Calculated properties

- UCoP2 (P4/nmm), +3% uniaxial strain along [001]: MGGAC (remark: doubtful) density of states within about 0.2 eV of the Fermi energy 0.568 states/eV per atom, spin polarisation of the electronic states near the Fermi level 49.49 %, maximum site-projected spin moment 2.049 μB
- W3Sn (Pm-3n): r2SCAN volume 16.8 Å³ per atom
- Co2Cu3 (R-3m): r2SCAN density of states within about 0.2 eV of the Fermi energy 0.468 states/eV per atom, spin polarisation of the electronic states near the Fermi level -40.76 %, maximum site-projected spin moment 1.886 μB
- NaS (Cmce), shear strain of +0.75% between the [100] and [010] directions: PBE0 computed minimum vertical band gap 3.816 eV